Computed values

With r2SCAN meta-GGA, we obtain for a (0 1 0) slab of CrNa2F4 [P21/c] (9.4 Å film) an IP of 2.89 eV.
Calculations on O on the C site in AuTi3C [Pm-3m] (1 in 8) with HISS yield a density of states within about 0.4 eV of the Fermi energy of 0.302 states/eV per atom.